HSE06 run on PtTe₅ (100) surface in No. 65, thickness t = 4.1 Å (remark: doubtful: it includes the strain energy of another functional's geometry) finished: E_surf = 0.36 J/m^2